crystal; symmetry; system; method; remark; result
Na2BiScTe4; #10; hydrogen interstitial defect (H_i); r2SCAN+rVV10; -; "binding energy for single-H insertion -1.55 eV; volume occupied by a single inserted H atom 4.0 Å³; difference in total cell magnetic moment (with minus without one interstitial H atom) 1 μ_B"
monoclinic hafnium oxide; -; hydrogen interstitial defect (H_i); r²SCAN; -; "binding energy for single-H insertion -2.66 eV; volume occupied by a single inserted H atom 0.9 Å³; difference in total cell magnetic moment (with minus without one interstitial H atom) 1 μ_B"
Pd30Zn4As; #38; hydrogen interstitial defect (H_i); r²SCAN; -; "binding energy for single-H insertion 0.38 eV; volume occupied by a single inserted H atom 1.6 Å³; difference in total cell magnetic moment (with minus without one interstitial H atom) -2.11 μ_B"
Sc5Sb4Te; #71; hydrogen interstitial defect (H_i); r2SCAN+rVV10; -; "binding energy for single-H insertion -0.80 eV; volume occupied by a single inserted H atom 3.7 Å³; difference in total cell magnetic moment (with minus without one interstitial H atom) 0.00 μ_B"
Co6Sn2N; Fm-3m; interstitial H; r²SCAN; -; "binding energy for single-H insertion 0.26 eV; volume occupied by a single inserted H atom 2.6 Å³; difference in total cell magnetic moment (with minus without one interstitial H atom) 0.51 μ_B; drop in the cell's total magnetization with one H atom added -0.51 μ_B"
PtCuBe2; #225; hydrogen interstitial defect (H_i); r²SCAN; in a cell of 16 atoms; "binding energy for single-H insertion -1.18 eV; volume occupied by a single inserted H atom 3.9 Å³"
ordered TiGe0.5Si1.5; #20; hydrogen interstitial defect (H_i); r²SCAN; -; "binding energy for single-H insertion -0.49 eV; volume occupied by a single inserted H atom 2.4 Å³; difference in total cell magnetic moment (with minus without one interstitial H atom) 0.00 μ_B"
GdTi4C2O4; #10; hydrogen interstitial defect (H_i); r²SCAN; -; "binding energy for single-H insertion -1.01 eV; volume occupied by a single inserted H atom 2.2 Å³; difference in total cell magnetic moment (with minus without one interstitial H atom) -0.40 μ_B"
Th3P4-type zirconium(IV) nitride; -; hydrogen interstitial defect (H_i); r²SCAN; may include the filling of a band; binding energy for single-H insertion -1.66 eV
Y2ScNi2; #148; hydrogen interstitial defect (H_i); r²SCAN; -; "binding energy for single-H insertion 0.98 eV; volume occupied by a single inserted H atom -2.2 Å³; difference in total cell magnetic moment (with minus without one interstitial H atom) 0.00 μ_B"
Au3GaAl8; #160; hydrogen interstitial defect (H_i); r²SCAN; -; "binding energy for single-H insertion -0.71 eV; volume occupied by a single inserted H atom 5.1 Å³; difference in total cell magnetic moment (with minus without one interstitial H atom) 0.00 μ_B"
CsCl-type cobalt aluminide; -; hydrogen interstitial defect (H_i); r²SCAN; -; "binding energy for single-H insertion -0.81 eV; volume occupied by a single inserted H atom 3.9 Å³; difference in total cell magnetic moment (with minus without one interstitial H atom) 0.23 μ_B"
Sc3Zr3Ni2; #8; hydrogen interstitial defect (H_i); r²SCAN; -; "binding energy for single-H insertion 0.99 eV; volume occupied by a single inserted H atom 1.5 Å³; difference in total cell magnetic moment (with minus without one interstitial H atom) -0.63 μ_B"
ScGa3; #139; hydrogen interstitial defect (H_i); r²SCAN; -; "binding energy for single-H insertion -0.47 eV; volume occupied by a single inserted H atom 6.5 Å³; difference in total cell magnetic moment (with minus without one interstitial H atom) 0.00 μ_B"
VOs; Pm-3m; interstitial H; r²SCAN; -; "binding energy for single-H insertion -0.51 eV; volume occupied by a single inserted H atom 2.3 Å³; difference in total cell magnetic moment (with minus without one interstitial H atom) -0.78 μ_B"
Li9Ir8Al19; #162; hydrogen interstitial defect (H_i); r²SCAN; -; "binding energy for single-H insertion -0.52 eV; volume occupied by a single inserted H atom 4.1 Å³; difference in total cell magnetic moment (with minus without one interstitial H atom) 0.00 μ_B"